Formula  Space group  System  Theory  Remark  Result  experiment
monoclinic Ta2NbVO10  #6  -  GGA-PBEsol  -  ρ_calc 5.905 g/cm^3; average distance from each atom to its closest neighbor 1.839 Å; unit-cell edge length a 3.900 Å; cell length b 3.785 Å; c lattice constant 12.68 Å; angle between the a and c axes of the conventional cell 90.07 deg  -
orthorhombic PdNiGeSi  #25  (110) slab, 7.0 Å thick film  MACE-MPA-0 (machine-learned potential)  -  surface energy γ 0.7 J m-2  -
Ge3Si3N8  P-6  -  PBEsol0  -  calculated max. energy gap near EF 5.505 eV; calculated HOMO-LUMO energy gap ΔEHL 5.505 eV  -
rhombohedral CdCl2 (cadmium(II) chloride)  #166  ultrathin sheet, 3L  rVV10  -  IP 8.0 eV  -
Hf4PtCd  C2/m  (100) surface, 11.5 Å film  r²SCAN  -  workfunction 4.2 eV  -
rhombohedral YAlO3 (yttrium orthoaluminate)  #155  -  r²SCAN  -  unit-cell edge length a 5.348 Å; c lattice constant 13.76 Å  -
Si2GeC  P-4m2  -  LDA  -  DOS near EF (about ±0.4 eV) 0.212 states/eV per atom  -
tetragonal Sr2HfTiO6  #87  -  MACE-MPA-0 (machine-learned potential)  -  min. optical phonon freq. at Γ (imag. as negative) -39.98 cm-1  -
LaFeSi  P4/nmm  (100) surface, 4.0 Å film  GGA-PBEsol  doubtful  average distance from each atom to its closest neighbor 2.349 Å; film thickness (nucleus to nucleus) 2.177 Å; closest atom–atom distance 2.328 Å  -
orthorhombic Zr2VC3  #71  -  PET-OMat-S (machine-learned potential)  -  transverse wave speed cT in a polycrystalline solid 4.912 km/s; elastic-constant Debye temperature TD 712.6 K  -
vacancy-ordered double perovskite rubidium hexachloropalladate  #225  (111) slab, 17.1 Å thick film  SCAN  -  IP 7.0 eV  -
w-boron nitride  -  P replacing N, 1 in every 24 substituted  HSE06@PBE  -  calculated max. energy gap near EF 5.806 eV; calculated HOMO-LUMO energy gap ΔEHL 5.806 eV  undoped BN (hexagonal, P63/mmc): band gap = 5.97 eV (bulk)